First-principles data

Formula & Case & Theory & d(Cl–In) [Å] & Shortest H-bond length H···A (accepted from O) [Å] & Vertical distance above the highest heavy atom of the adsorbate-free surface [Å] \\
\hline
(101) surface of α-cristobalite SiO2 with a single-silanol density of 4.9 nm⁻² & Cl atom (bonded to In; accepting 2 H bonds from O) of intact adsorbed InMe2Cl, θ = 0.61 nm⁻² & r²SCAN+rVV10 & 2.49 & 2.14 & 1.7 \\